{"compound": "Ge1 In1 O7 Sc1 Si1", "space_group": "P1", "system": "(001)-plane biaxial strain: -1.2%", "method": "PBEsol", "volume per atom [A^3/atom]": 12.1}